Calculated properties

Formula  Symmetry  Method  Result
Na2SrCdBi2  Pmc21  DFT (r2SCAN)  ρ 5.88 g/cm^3; formation energy ΔEcp relative to the most competing phases -32 meV per atom; cohesive energy per atom 2.26 eV/atom; density of states at the Fermi level 0.00 per eV per atom
LuScO2I2  Pma2  optB86b-vdW  net magnetic moment μ 0.00 μB/atom